Compound	Symmetry	Case	Theory	Electron mobility from full matrix elements [cm²/(V s)]
ZnH2	P42/mnm	carriers: electrons	full matrix elements in PBEsol, on HSE06's bands	920
MgZn2O3	Immm	carriers: electrons	full matrix elements in PBEsol, on HSE06's bands	290